{"compound": "Ti3TaNbRu5", "space_group": "Pm, no. 6", "method": "DFT (r2SCAN)", "mean separation ⟨d⟩ between niobium and its 14 closest neighbors [Å]": 2.883, "mean separation ⟨d⟩ between tantalum and its 14 closest neighbors [Å]": 2.878}